| compound | symmetry | case | functional | surface relaxation Δz of the outer S atoms (relative to the slab center, outward positive) [Å] |
|---|---|---|---|---|
| orthorhombic Dy2ZrS5 | Pnma | (110) surface plane, terminated by S over 2 S | DFT-r2SCAN | -0.05 |